At the DFT-HSE06 level, a F-for-C substitution neighboring a vacant Si site in 4H-silicon carbide (4H polytype, charge +2, spin 3/2, on the hexagonal site of Si and the quasi-cubic site of C, about Cs symmetry, nucleus: Si with 4 C at 1.84 to 1.89 Å, 1.84 Å from the atom with the most spin, mean of 4 alike) (remark: a state with opposed spins is lower; not HSE06's ground state) shows a Voronoi spin population of the atom of 0.011 electrons, a net s-electron spin within the atom's projector augmented-wave sphere of -0.004 electrons, an atomic p spin population ρ_p (PAW sphere) of -0.008 electrons and a d-projected spin magnetization within the atom's PAW sphere of 0.012 electrons.
According to DFT-HSE06, a F-for-O substitution in monoclinic hafnium oxide (space group #14) (charge 0, spin 1/2, on the O site with 3 Hf at a mean 2.08 Å, about C1 symmetry, nucleus: F with 3 Hf at 2.18 to 2.26 Å and 1 O at 2.48 Å, part of the defect, 2.21 Å from the atom with the most spin) has a Voronoi spin population of the atom of 0.009 electrons and an atomic p spin population ρ_p (PAW sphere) of 0.001 electrons.
At the DD-PBE0 on HSE06 geometries level, a Zr-for-Si substitution neighboring a vacant O site in α-quartz silica (space group #154) (charge -1, spin 1/2, about C1 symmetry, nucleus: Zr with 3 O at 1.98 to 2.01 Å, part of the defect and with the most spin) shows a Voronoi spin population of the atom of 0.662 electrons.
At the DD-PBE0 on HSE06 geometries level, a Ge substitutional neighboring an interstitial H atom in diamond cubic silicon (charge 0, spin 1/2, about C3v symmetry, nucleus: Si with 4 Si at 2.34 to 2.36 Å, 5.66 Å from the atom with the most spin, mean of 3 alike) (remark: this charge is never the stable one; probably depends on the cell's size) shows a Voronoi spin population of the atom of 0.013 electrons.
At the DD-PBE0 on HSE06 geometries level, an As-for-Si substitution in beta-silicon nitride (space group #176) (charge 0, spin 1/2, about Cs symmetry, nucleus: Si with 4 N at 1.72 to 1.74 Å, 5.87 Å from the atom with the most spin, mean of 2 alike) (remark: this charge is never the stable one) shows a Voronoi spin population of the atom of 0.004 electrons.
At the DD-PBE0 on HSE06 geometries level, an Al-for-Si substitution in sinoite (disilicon dinitride oxide) (charge +1, spin 1, about C1 symmetry, nucleus: Si with 1 O at 1.60 Å and 3 N at 1.70 to 1.77 Å, 1.77 Å from the atom with the most spin) shows a Voronoi spin population of the atom of -0.004 electrons.
According to DFT-HSE06, a vacant Ge site neighboring an interstitial F atom in zinc blende Si0.5Ge0.5 (an ordered alloy, charge -2, spin 1/2, about Cs symmetry, nucleus: Ge with 3 Si at 2.39 to 2.45 Å, with the most spin, mean of 2 alike) has a Voronoi spin population of the atom of 0.217 electrons, a net s-electron spin within the atom's projector augmented-wave sphere of 0.059 electrons and an atomic p spin population ρ_p (PAW sphere) of 0.089 electrons.